Simulation summary

am-InGaZnO$_4$, In atom (neighbours O at 2.04, 2.07, 2.08, 2.19 and 2.27 Å; nearest metal Ga at 2.92 Å; 2.31 Å from the defect) at an O vacancy (charge +2; the missing O was bonded to 2 In and 1 Ga; nearest metals In at 2.3 Å, Ga at 2.9 Å, In at 3.0 Å, Ga at 3.7 Å and Ga at 3.8 Å) by HSE06 ΔSCF on r2SCAN geometries (remark: not checked against measurements; a learned potential made the glass; without the cell's charged background, about 0.2 eV higher per unit of positive charge) → E$_B$(In 3d) − ⟨E$_B$(In 3d, defect-free film)⟩ 0.09 eV